{"compound": "gas-phase reaction TeH(NEt2) → TeH + NEt2", "method": "a collision-limit estimate on ωB97M(2)//PBE0-D3(BJ)", "remark": "not checked against measurements; spin-orbit coupling is treated only roughly", "maximum possible log10 k∞ at 200 °C, k∞ in s⁻¹": -0.9, "maximum possible log10 k∞ at 300 °C, k∞ in s⁻¹": 2.3, "maximum possible log10 k∞ at 400 °C, k∞ in s⁻¹": 4.5}
{"compound": "gas-phase reaction TaF4(NH2) → TaF3(NH2) + F", "method": "a collision-limit estimate on CCSD(T)//PBE0-D3(BJ)", "remark": "not checked against measurements", "maximum possible log10 k∞ at 200 °C, k∞ in s⁻¹": -49.3, "maximum possible log10 k∞ at 300 °C, k∞ in s⁻¹": -37.6, "maximum possible log10 k∞ at 400 °C, k∞ in s⁻¹": -29.3}
{"compound": "gas-phase reaction Mg(NiPr2)2 → Mg(NiPr2) + NiPr2", "method": "a collision-limit estimate on r2SCAN-D4//PBE0-D3(BJ)", "remark": "not checked against measurements", "maximum possible log10 k∞ at 200 °C, k∞ in s⁻¹": -10.5, "maximum possible log10 k∞ at 300 °C, k∞ in s⁻¹": -5.1, "maximum possible log10 k∞ at 400 °C, k∞ in s⁻¹": -1.2}
{"compound": "gas-phase reaction AlF2Cl → AlFCl + F", "method": "a collision-limit estimate on PBE0-D3(BJ)", "remark": "not checked against measurements", "maximum possible log10 k∞ at 200 °C, k∞ in s⁻¹": -50.4, "maximum possible log10 k∞ at 300 °C, k∞ in s⁻¹": -38.6, "maximum possible log10 k∞ at 400 °C, k∞ in s⁻¹": -30.3}
{"compound": "gas-phase reaction Cu(acac)(OH2) → Cu(acac) + H2O", "system": "acac: acetylacetonato", "method": "a collision-limit estimate on ωB97M(2)//PBE0-D3(BJ)", "remark": "not checked against measurements", "maximum possible log10 k∞ at 200 °C, k∞ in s⁻¹": 8.7, "maximum possible log10 k∞ at 300 °C, k∞ in s⁻¹": 10.0, "maximum possible log10 k∞ at 400 °C, k∞ in s⁻¹": 11.0}
{"compound": "gas-phase reaction AlMe2(NH2) → AlMe2 + NH2", "method": "a collision-limit estimate on ωB97M(2)//PBE0-D3(BJ)", "remark": "not checked against measurements", "maximum possible log10 k∞ at 200 °C, k∞ in s⁻¹": -32.7, "maximum possible log10 k∞ at 300 °C, k∞ in s⁻¹": -23.8, "maximum possible log10 k∞ at 400 °C, k∞ in s⁻¹": -17.6}
{"compound": "gas-phase reaction ScCp2F → ScCp2 + F", "method": "a collision-limit estimate on ωB97M-V//PBE0-D3(BJ)", "remark": "not checked against measurements", "maximum possible log10 k∞ at 200 °C, k∞ in s⁻¹": -50.7, "maximum possible log10 k∞ at 300 °C, k∞ in s⁻¹": -38.9, "maximum possible log10 k∞ at 400 °C, k∞ in s⁻¹": -30.6}
{"compound": "gas-phase reaction InH2(iBu) → InH2 + iBu", "method": "a collision-limit estimate on PBE0-D3(BJ)", "remark": "not checked against measurements", "maximum possible log10 k∞ at 200 °C, k∞ in s⁻¹": -8.0, "maximum possible log10 k∞ at 300 °C, k∞ in s⁻¹": -3.3, "maximum possible log10 k∞ at 400 °C, k∞ in s⁻¹": 0.0}
{"compound": "gas-phase reaction Hf(OH)(OMe)3 → Hf(OH)(OMe)2 + OMe", "method": "a collision-limit estimate on CCSD(T)//PBE0-D3(BJ)", "remark": "not checked against measurements", "maximum possible log10 k∞ at 200 °C, k∞ in s⁻¹": -36.0, "maximum possible log10 k∞ at 300 °C, k∞ in s⁻¹": -26.4, "maximum possible log10 k∞ at 400 °C, k∞ in s⁻¹": -19.6}
{"compound": "gas-phase reaction GeH3(OiPr) → GeH2(OiPr) + H", "method": "a collision-limit estimate on ωB97M-V//PBE0-D3(BJ)", "remark": "not checked against measurements", "maximum possible log10 k∞ at 200 °C, k∞ in s⁻¹": -20.9, "maximum possible log10 k∞ at 300 °C, k∞ in s⁻¹": -14.3, "maximum possible log10 k∞ at 400 °C, k∞ in s⁻¹": -9.7}
{"compound": "the gas-phase reaction Si(OMe)4 → Si(OMe)3 + OMe", "method": "a collision-limit estimate on PBE0-D3(BJ)", "remark": "not checked against measurements", "maximum possible log10 k∞ at 200 °C, k∞ in s⁻¹": -34.0, "maximum possible log10 k∞ at 300 °C, k∞ in s⁻¹": -24.7, "maximum possible log10 k∞ at 400 °C, k∞ in s⁻¹": -18.1}
{"compound": "gas-phase reaction Si(SiH3)(OMe)3 → Si(OMe)3 + SiH3", "method": "a collision-limit estimate on ωB97M(2)//PBE0-D3(BJ)", "remark": "not checked against measurements", "maximum possible log10 k∞ at 200 °C, k∞ in s⁻¹": -18.8, "maximum possible log10 k∞ at 300 °C, k∞ in s⁻¹": -12.4, "maximum possible log10 k∞ at 400 °C, k∞ in s⁻¹": -7.9}
{"compound": "gas-phase reaction ZrBr4 → ZrBr3 + Br", "method": "a collision-limit estimate on PBE0-D3(BJ)", "remark": "not checked against measurements", "maximum possible log10 k∞ at 200 °C, k∞ in s⁻¹": -27.2, "maximum possible log10 k∞ at 300 °C, k∞ in s⁻¹": -19.4, "maximum possible log10 k∞ at 400 °C, k∞ in s⁻¹": -13.9}
{"compound": "gas-phase reaction Zr(OMe)3(SH) → Zr(OMe)3 + SH", "method": "a collision-limit estimate on ωB97M-V//PBE0-D3(BJ)", "remark": "not checked against measurements", "maximum possible log10 k∞ at 200 °C, k∞ in s⁻¹": -23.9, "maximum possible log10 k∞ at 300 °C, k∞ in s⁻¹": -16.6, "maximum possible log10 k∞ at 400 °C, k∞ in s⁻¹": -11.4}
{"compound": "gas-phase reaction CrCl4 → CrCl3 + Cl", "method": "a collision-limit estimate on r2SCAN-D4//PBE0-D3(BJ)", "remark": "not checked against measurements", "maximum possible log10 k∞ at 200 °C, k∞ in s⁻¹": -14.8, "maximum possible log10 k∞ at 300 °C, k∞ in s⁻¹": -9.3, "maximum possible log10 k∞ at 400 °C, k∞ in s⁻¹": -5.3}
{"compound": "gas-phase reaction Ni(mmp)2 → Ni(mmp) + mmp", "system": "mmp: 1-methoxy-2-methyl-2-propoxo", "method": "a collision-limit estimate on PBE0-D3(BJ)", "remark": "not checked against measurements", "maximum possible log10 k∞ at 200 °C, k∞ in s⁻¹": -23.5, "maximum possible log10 k∞ at 300 °C, k∞ in s⁻¹": -15.7, "maximum possible log10 k∞ at 400 °C, k∞ in s⁻¹": -10.2}
{"compound": "gas-phase reaction In(NMe2)(OiPr)2 → In(NMe2)(OiPr) + OiPr", "method": "a collision-limit estimate on ωB97M(2)//PBE0-D3(BJ)", "remark": "not checked against measurements", "maximum possible log10 k∞ at 200 °C, k∞ in s⁻¹": -14.3, "maximum possible log10 k∞ at 300 °C, k∞ in s⁻¹": -8.2, "maximum possible log10 k∞ at 400 °C, k∞ in s⁻¹": -3.9}
{"compound": "the gas-phase reaction ReCp(CO)2(thf) → ReCp(CO)2 + THF", "system": "thf: tetrahydrofuran", "method": "a collision-limit estimate on CCSD(T)//PBE0-D3(BJ)", "remark": "not checked against measurements", "maximum possible log10 k∞ at 200 °C, k∞ in s⁻¹": 4.2, "maximum possible log10 k∞ at 300 °C, k∞ in s⁻¹": 6.8, "maximum possible log10 k∞ at 400 °C, k∞ in s⁻¹": 8.6}
{"compound": "gas-phase reaction ZrMeCl3 → ZrMeCl2 + Cl", "method": "a collision-limit estimate on ωB97M-V//PBE0-D3(BJ)", "remark": "not checked against measurements", "maximum possible log10 k∞ at 200 °C, k∞ in s⁻¹": -37.2, "maximum possible log10 k∞ at 300 °C, k∞ in s⁻¹": -27.6, "maximum possible log10 k∞ at 400 °C, k∞ in s⁻¹": -20.9}
{"compound": "gas-phase reaction SiH3F → SiH3 + F", "method": "a collision-limit estimate on PBE0-D3(BJ)", "remark": "not checked against measurements", "maximum possible log10 k∞ at 200 °C, k∞ in s⁻¹": -49.1, "maximum possible log10 k∞ at 300 °C, k∞ in s⁻¹": -37.5, "maximum possible log10 k∞ at 400 °C, k∞ in s⁻¹": -29.3}
{"compound": "gas-phase reaction InCl(OH)2 → InCl(OH) + OH", "method": "a collision-limit estimate on r2SCAN-D4//PBE0-D3(BJ)", "remark": "not checked against measurements", "maximum possible log10 k∞ at 200 °C, k∞ in s⁻¹": -18.0, "maximum possible log10 k∞ at 300 °C, k∞ in s⁻¹": -11.7, "maximum possible log10 k∞ at 400 °C, k∞ in s⁻¹": -7.3}
{"compound": "gas-phase reaction Fe(EtCp)2 → Fe(EtCp) + EtCp", "method": "a collision-limit estimate on CCSD(T)//PBE0-D3(BJ)", "remark": "not checked against measurements; a ground state's spin is unsure", "maximum possible log10 k∞ at 200 °C, k∞ in s⁻¹": -31.7, "maximum possible log10 k∞ at 300 °C, k∞ in s⁻¹": -22.3, "maximum possible log10 k∞ at 400 °C, k∞ in s⁻¹": -15.6}
{"compound": "gas-phase reaction Ir(hfac)(chd) → Ir(chd) + hfac", "system": "chd: 1,3-cyclohexadiene, hfac: hexafluoroacetylacetonato", "method": "a collision-limit estimate on r2SCAN-D4//PBE0-D3(BJ)", "remark": "not checked against measurements", "maximum possible log10 k∞ at 200 °C, k∞ in s⁻¹": -36.7, "maximum possible log10 k∞ at 300 °C, k∞ in s⁻¹": -26.4, "maximum possible log10 k∞ at 400 °C, k∞ in s⁻¹": -19.2}
{"compound": "gas-phase reaction GaH2Cl → GaH2 + Cl", "method": "a collision-limit estimate on r2SCAN-D4//PBE0-D3(BJ)", "remark": "not checked against measurements", "maximum possible log10 k∞ at 200 °C, k∞ in s⁻¹": -32.4, "maximum possible log10 k∞ at 300 °C, k∞ in s⁻¹": -23.9, "maximum possible log10 k∞ at 400 °C, k∞ in s⁻¹": -18.0}
{"compound": "gas-phase reaction YCp2(NHMe) → YCp2 + NHMe", "method": "a collision-limit estimate on ωB97M-V//PBE0-D3(BJ)", "remark": "not checked against measurements", "maximum possible log10 k∞ at 200 °C, k∞ in s⁻¹": -23.6, "maximum possible log10 k∞ at 300 °C, k∞ in s⁻¹": -16.1, "maximum possible log10 k∞ at 400 °C, k∞ in s⁻¹": -10.8}
{"compound": "the gas-phase reaction InEt2 → InEt + Et", "method": "a collision-limit estimate on ωB97M-V//PBE0-D3(BJ)", "remark": "not checked against measurements", "maximum possible log10 k∞ at 200 °C, k∞ in s⁻¹": 8.3, "maximum possible log10 k∞ at 300 °C, k∞ in s⁻¹": 10.1, "maximum possible log10 k∞ at 400 °C, k∞ in s⁻¹": 11.4}
{"compound": "gas-phase reaction InMe2(NHMe) → InMe2 + NHMe", "method": "a collision-limit estimate on ωB97M-V//PBE0-D3(BJ)", "remark": "not checked against measurements", "maximum possible log10 k∞ at 200 °C, k∞ in s⁻¹": -12.9, "maximum possible log10 k∞ at 300 °C, k∞ in s⁻¹": -7.3, "maximum possible log10 k∞ at 400 °C, k∞ in s⁻¹": -3.4}
{"compound": "the gas-phase reaction ScCl2(SMe) → ScCl2 + SMe", "method": "a collision-limit estimate on ωB97M-V//PBE0-D3(BJ)", "remark": "not checked against measurements", "maximum possible log10 k∞ at 200 °C, k∞ in s⁻¹": -19.9, "maximum possible log10 k∞ at 300 °C, k∞ in s⁻¹": -13.3, "maximum possible log10 k∞ at 400 °C, k∞ in s⁻¹": -8.6}
{"compound": "the gas-phase reaction TiMeCl3 → TiMeCl2 + Cl", "method": "a collision-limit estimate on ωB97M(2)//PBE0-D3(BJ)", "remark": "not checked against measurements", "maximum possible log10 k∞ at 200 °C, k∞ in s⁻¹": -27.9, "maximum possible log10 k∞ at 300 °C, k∞ in s⁻¹": -20.1, "maximum possible log10 k∞ at 400 °C, k∞ in s⁻¹": -14.5}
{"compound": "gas-phase reaction GeCl3(dmae) → GeCl3 + dmae", "system": "dmae: 2-dimethylaminoethoxo", "method": "a collision-limit estimate on ωB97M(2)//PBE0-D3(BJ)", "remark": "not checked against measurements", "maximum possible log10 k∞ at 200 °C, k∞ in s⁻¹": -21.2, "maximum possible log10 k∞ at 300 °C, k∞ in s⁻¹": -13.8, "maximum possible log10 k∞ at 400 °C, k∞ in s⁻¹": -8.6}
{"compound": "gas-phase reaction CoCp(CO)(PF3) → CoCp(PF3) + CO", "method": "a collision-limit estimate on ωB97M-V//PBE0-D3(BJ)", "remark": "not checked against measurements; unsure, as CCSD(T) disagrees", "maximum possible log10 k∞ at 200 °C, k∞ in s⁻¹": 5.8, "maximum possible log10 k∞ at 300 °C, k∞ in s⁻¹": 8.0, "maximum possible log10 k∞ at 400 °C, k∞ in s⁻¹": 9.6}
{"compound": "gas-phase reaction Ge(OiPr)2 → Ge(OiPr) + OiPr", "method": "a collision-limit estimate on PBE0-D3(BJ)", "remark": "not checked against measurements", "maximum possible log10 k∞ at 200 °C, k∞ in s⁻¹": -21.7, "maximum possible log10 k∞ at 300 °C, k∞ in s⁻¹": -14.5, "maximum possible log10 k∞ at 400 °C, k∞ in s⁻¹": -9.4}